First-principles data

Nb6CoPt (Pm-3) / r²SCAN / calculated band gap 0.00 eV
Pb₂CGe (#160) / r²SCAN / lattice constant a 4.092 Å / lattice constant c 20.85 Å / density 8.221 g/cm³ / mean distance to the nearest neighbour 2.426 Å / shortest distance from Ge to its first shell of neighbours 2.661 Å / longest distance from Ge to its first shell of neighbours 2.772 Å